First-principles data

| compound | space group | method | bulk elastic modulus [GPa] | experiment |
|---|---|---|---|---|
| Hf2ZrTaFe8 | P3m1 | DFT (r2SCAN) | 153 | - |
| LiBa4MnW2O12 | P3m1 | r²SCAN+U | 94 | - |
| Na7VO6 | P213 | DFT (r2SCAN) | 51 | - |
| Nb3Mn3ZnSi2 | Pnma | DFT (r2SCAN) | 147 | - |
| HfMoCo4Zn2 | P4/mmm | DFT (r2SCAN) | 172 | - |
| LaTiRuO6 | P312 | r²SCAN+U | 149 | - |
| B5C2 | Pnma | DFT (r2SCAN) | 255 | - |
| Ba3VO4(PO4) | R3m | r²SCAN+U | 80 | - |
| Zr2Ta8Mn9 | I4/mmm | DFT (r2SCAN) | 185 | - |
| Sr8Ti5Re3O24 | Pm-3m | r²SCAN+U | 192 | - |
| Ca2MnAl3 | P6_3/mmc | DFT (r2SCAN) | 58 | - |
| Ta6WBi | Pm-3 | DFT (r2SCAN) | 206 | - |
| MgSc2ZrO6 | Ibca | DFT (r2SCAN) | 174 | - |
| MnFeCo | Cmcm | DFT (r2SCAN) | 145 | - |
| Sr2Fe2O5 | Pbcm | r²SCAN+U | 128 | - |
| galena (PbS) | - | r²SCAN+rVV10 | 61 | bulk modulus = 59.3 GPa (galena) |
| Zn2AsN3 | Cmc2_1 | DFT (r2SCAN) | 170 | - |
| TlSn2Sb | Pmmn | r²SCAN+rVV10 | 38 | - |
| Pd4H3 | Pm-3m | DFT (r2SCAN) | 184 | - |
| Sr2CoRh | R3m | DFT (PBEsol) | 31 | - |
| In5Se6 | C2/m | r²SCAN+rVV10 | 51 | - |
| ZnFe2S4 | Ama2 | DFT (r2SCAN) | 41 | - |
| Sr2NiO4 | I4/mmm | DFT (r2SCAN) | 125 | - |
| NbAl12 | Im-3 | DFT (r2SCAN) | 82 | - |